{"compound": "ScAuGa", "space_group": "P63/mmc", "system": "(11-20) slab, 8.8 Å film", "method": "mBEEF", "remark": "doubtful: it includes the strain energy of another functional's geometry", "surface energy γ [J/m2]": 1.6}
{"compound": "AgZn2AlSe4", "space_group": "I-42m", "system": "(100) surface, 11.5 Å film", "method": "HISS", "remark": "doubtful: it includes the strain energy of another functional's geometry", "surface energy γ [J/m2]": 0.6}
{"compound": "Ca2HfO4", "space_group": "Pbam", "system": "(100) slab, 14.2 Å film", "method": "HSE", "surface energy γ [J/m2]": 1.5}
{"compound": "TaNb5Mo6", "space_group": "Immm", "system": "(001) slab, 20.3 Å film", "method": "MACE-MPA-0 (machine-learned potential)", "surface energy γ [J/m2]": 2.5}
{"compound": "SrMgPt2Zn", "space_group": "I-4m2", "system": "(100) slab, 4.2 Å film", "method": "r2SCAN+SOC", "remark": "doubtful: it includes the strain energy of another functional's geometry", "surface energy γ [J/m2]": 1.0}
{"compound": "germania (GeO2)", "space_group": "C2/m", "system": "(001) slab, 6.0 Å film", "method": "AM05", "remark": "doubtful: it includes the strain energy of another functional's geometry", "surface energy γ [J/m2]": 0.5}
{"compound": "MnGa3", "space_group": "P42/mnm", "system": "(100) slab, 6.2 Å film", "method": "MACE-MPA-0 (machine-learned potential)", "surface energy γ [J/m2]": 1.3}
{"compound": "RhPt2Pd8", "space_group": "C2/m", "system": "(001) surface, 17.7 Å film", "method": "GGA-PBEsol", "surface energy γ [J/m2]": 2.2}